HSE06 predicts that WV4 (P-1, #2) has a volume of 13.6 Å³/atom. r²SCAN gives BaRhSiGe2 (Fmm2) a volume of 20.6 Å³/atom. HSE12 predicts that Ca3YLu2Rh6 (Cmmm, #65) has a volume of 19.5 Å³/atom. HSEsol+SOC gives LiAgO2 (C2/c, #15) a volume of 11.4 Å³/atom.